First-principles data

| formula | symmetry | system | theory | remark | (2+/+) double donor level above the valence band [eV] |
|---|---|---|---|---|---|
| cubic Sc2O3 | Ia-3 | interstitial Ag | G0W0@r²SCAN + r²SCAN relaxation energies | a lower state may be missing; less sure for a partly filled d or f shell; the host's gap may be too narrow; not converged with the cell's size; not checked against measurements | 1.06 |